Simulation summary

CaPdMnGe2(100) surface (space group I-4m2), 4.1 Å thick; DFT-PBEsol; work function Φ: 3.8 eV
gamma-nickel orthosilicate, nickel-site beryllium, 25% Be-doped; DFT (r2SCAN); total spin magnetic moment of the cell: 6 μB; maximum atom-resolved spin moment: 1.674 μB
SrH4N2 (space group I41/amd), (001) surface, 5.5 Å film; optPBE-vdW; γ_surf: 0.5 J m⁻²
HfTi2SiO8 (space group P2), neutral oxygen vacancy (next to 1 Si and 2 Ti), 24-atom supercell, referenced to the pure elements; hybrid DFT (HSE06) (remark: doubtful: it includes the strain energy of another functional's geometry); formation energy E_f: 5.8 eV
silver tetracyanoborate (space group P-43m), boron-site zinc, 1 out of 4; DFT (r2SCAN); total spin magnetic moment of the cell: 1 μB; maximum atom-resolved spin moment: 0.152 μB
NbAsO5 (space group P4/n), (100) surface, 16.5 Å film; r2SCAN+D3(BJ)-ATM+SOC; electron affinity: 5.1 eV
Zr2MoB6(10-10) surface (space group P6/mmm), 18.6 Å thick; SG4; N(E) within ~0.2 eV of E_F: 0.425 states/eV per atom
NiSi (space group Pmmn), Au substituting for Si, 1 in 16; HISS; N(E) within ~0.4 eV of E_F: 0.135 states/eV per atom
orthorhombic calcium titanate, oxygen-site phosphorus (5-fold site), 1 out of 24; DSH; computed largest energy gap near the Fermi level: 1.950 eV; computed gap between the highest occupied and lowest unoccupied levels: 1.950 eV; total spin magnetic moment of the cell: 1 μB; maximum atom-resolved spin moment: 0.447 μB; vs expt.: undoped CaTiO3 (Pnma): band gap = 3.62 eV
K4Ta3NbO12 (space group Im-3m), tantalum-site tungsten, 1 out of 6; HISS (remark: doubtful); total spin magnetic moment of the cell: 0.500 μB; maximum atom-resolved spin moment: 0.126 μB
copper indium sulfide, (010) surface slab, thickness t ≈ 8 Å (ordered-cell indices); HISS; valence band maximum below the vacuum level: 6.2 eV
YNiGe2 (space group Cmcm); MACE-MPA-0 (machine-learned potential); ΔH_f: -0.7 eV atom⁻¹